Crystal; Space group; Case; Method; Density of states within about 0.2 eV of the Fermi level [states/eV per atom]
Ag-Cu-Al compound AgCu₄Al₅; Cm; (010) slab, 6.1 Å film; DFT (r2SCAN); 0.293